{"compound": "ClHHg", "space_group": "No. 1", "method": "optB88-vdW", "lowest optical phonon at the zone centre (negative if imaginary) [cm⁻¹]": 28.64}
{"compound": "Al3Ga2P2Sb3", "space_group": "No. 160", "method": "HSE", "volume [Å³ per atom]": 25.4}